Simulation summary

CsTaTeO6 (P4122), element: Cs / r2SCAN, harmonic / r2SCAN rms vibrational amplitude of Cs per Cartesian direction at 298 K: 0.141 angstrom